Simulation summary

We ran r²SCAN on V_O defect in amorphous InGaZnO4 generated with a cooling rate of 3 K/ps (168-atom cell, configuration 1, Fermi energy at the conduction band edge, ½O2 reference) (remark: a learned potential made the glass; not checked against measurements) and found that its sum of the lowest formation energy and the long-range migration barrier, charge +2 is 3.46 eV.